Computed values

| formula | symmetry | system | theory | remark | valence band maximum below the vacuum level [eV] |
|---|---|---|---|---|---|
| WMoS₂Se₂ | C2/m, No. 12 | nanosheet, 3 ML | rev-vdW-DF2 | doubtful | 4.81 |